Simulation summary

| Compound | Space group | Case | Theory | Remark | Result |
|---|---|---|---|---|---|
| scandium trialuminide | No. 221 | N bound to the Sc vacancy, N with 4 Al and 1 Sc neighbors, incl. vacancy formation, μ_N from NH3 with H2 released, μ_Sc from pure Sc | RPBE on rescaled r2SCAN geometries | not checked against measurements | dissolution energy neglecting zero-point vibrations 2.65 eV; impurity solution energy after r2SCAN zero-point correction 2.23 eV |
| Si32P4O74 model of phosphosilicate glass with one phosphorus atom per eight silicon atoms | - | one HF molecule, most stable site in a single supercell, center 2.23 Å from the nearest unperturbed host atom, shortest guest–host distance d(H–O) = 1.48 Å | PBE0-D3(BJ) on r2SCAN+rVV10 geometries | not checked against measurements; the glass is a bond-switching model | binding energy of the dissolved species in the host (free gas as zero, negative if bound) -0.61 eV |
| amorphous phase of SiO2 | - | one HF molecule, most stable site in a single supercell, center 2.78 Å from the nearest unperturbed host atom, shortest guest–host distance d(H–O) = 1.78 Å | rev-vdW-DF2 on r2SCAN+rVV10 geometries | not checked against measurements; a learned potential made the glass | binding energy of the dissolved species in the host (free gas as zero, negative if bound) -0.46 eV |
| amorphous phase of ZrO2 | - | one He atom, most stable site in a single supercell, center 2.43 Å from the nearest unperturbed host atom, shortest guest–host distance d(He–Zr) = 2.48 Å | PBE0-D3(BJ) on r2SCAN+rVV10 geometries | not checked against measurements; a learned potential made the glass | binding energy of the dissolved species in the host (free gas as zero, negative if bound) 0.18 eV |
| added In atom in a-Si2N2O | - | +3 charge state, Fermi level at the middle of the gap, averaged over supercells using the most stable site in each | PBEsol on r2SCAN geometries | not checked against measurements; a learned potential made the glass; the guest binds to a flaw of the glass in some cells | E_sol vs. bulk In 5.11 eV; dissolution energy with respect to a free In atom 2.38 eV |
| added Ti atom in a-Ta50C25N25 | - | seeded in the largest open-volume sites and relaxed, site-averaged | r²SCAN | not checked against measurements; a learned potential made the glass; the glass settled further at some sites | E_sol vs. bulk Ti -1.32 eV |
| p-OSG (SiCOH) with 2 CH3 per 3 Si (cell composition Si27C18O45H54) | - | one CH4 molecule, at one cell's lowest site, centred 2.9 Å from the nearest atom of the undisturbed glass, closest contacts H to H 2.53 Å and H to H 2.56 Å | r2SCAN+rVV10 | not checked against measurements; the glass is a bond-switching model | binding energy of the dissolved species in the host (free gas as zero, negative if bound) -0.26 eV; change in zero-point energy on dissolution 0.03 eV |
| single interstitial Ru atom in a-SiBCN:H with 8% H | - | +2 charge state, Fermi level at the middle of the gap, averaged over supercells using the most stable site in each | r²SCAN | not checked against measurements; the glass is a bond-switching model; the guest binds to a flaw of the glass in some cells; the glass settled further in some cells | E_sol vs. bulk Ru 2.40 eV; dissolution energy with respect to a free Ru atom -3.87 eV |
| hydrogenated amorphous carbon (a-C:H, 36 at.% H, C96H54 cell) | - | one Ne atom, most stable site in a single supercell, center 2.69 Å from the nearest unperturbed host atom, shortest guest–host distance d(Ne–H) = 2.70 Å | r2SCAN on r2SCAN+rVV10 geometries | not checked against measurements; the glass is a bond-switching model | binding energy of the dissolved species in the host (free gas as zero, negative if bound) -0.06 eV |
| titanium trialuminide | No. 139 | hafnium substitutional on titanium, chemical potentials bounded by the elemental phases or spontaneous vacancy formation, competing compounds not considered | RPBE on r2SCAN geometries | not checked against measurements | dissolution energy of Hf from bulk Hf (Ti-rich) 0.14 eV; dissolution energy of Hf from bulk Hf (Al-rich) -1.42 eV |
| added Sn atom in a-Si3N4 | - | +2 charge state, Fermi level at the middle of the gap, averaged over supercells using the most stable site in each | HSE06 on r2SCAN geometries | not checked against measurements; a learned potential made the glass; the guest binds to a flaw of the glass in some cells | dissolution energy with respect to a free Sn atom -0.82 eV |
| titanium mononitride | No. 225 | lithium substitutional on titanium, chemical potentials bounded by the elemental phases or spontaneous vacancy formation, competing compounds not considered | RPBE on r2SCAN geometries | not checked against measurements | dissolution energy of Li from bulk Li (Ti-rich) 0.12 eV; dissolution energy of Li from bulk Li (N-rich) -1.64 eV |
| nickel monoaluminide | No. 221 | silver substitutional on nickel | PBEsol on r2SCAN geometries | not checked against measurements | heat of solution of silver (references: bulk Ag and bulk Ni) 1.63 eV |
| zirconium monocarbide | No. 225 | copper substitutional on carbon | RPBE on r2SCAN geometries | not checked against measurements | dissolution energy of Cu with bulk Cu and diamond as reference states 2.82 eV |
| excess Ru atom in BPSG with B:P:Si = 3:2:14 | - | +3 charge state, Fermi level at the middle of the gap, averaged over supercells using the most stable site in each | DD-PBE0 on r2SCAN geometries | not checked against measurements; the glass is a bond-switching model | dissolution energy with respect to a free Ru atom 1.98 eV |
| added La atom in a-TaN | - | seeded in the largest open-volume sites and relaxed, site-averaged | RPBE on r2SCAN geometries | not checked against measurements; a learned potential made the glass | E_sol vs. bulk La -0.08 eV |